{"compound": "orthorhombic HfNI", "space_group": "Pmmn", "method": "r²SCAN+D4", "total magnetic moment per atom [μB/atom]": 0.00}